BaO6PtSr2 (P2_1/c) by hybrid DFT (HSE06) → max. abs. magnetic moment per Pt atom (within atomic spheres) 0.71 μB, max. abs. magnetic moment per O atom (within atomic spheres) 0.17 μB
Br8CeRbSn2 (P-1) by hybrid DFT (HSE06) → max. abs. magnetic moment per Ce atom (within atomic spheres) 0.99 μB
Cl9Cr2Cs3Sr (C2) by hybrid DFT (HSE06) → max. abs. magnetic moment per Cr atom (within atomic spheres) 3.46 μB
TlCuFeF6 (C2) by hybrid DFT (HSE06) → max. abs. magnetic moment per Fe atom (within atomic spheres) 4.07 μB, max. abs. magnetic moment per Cu atom (within atomic spheres) 0.82 μB, max. abs. magnetic moment per F atom (within atomic spheres) 0.12 μB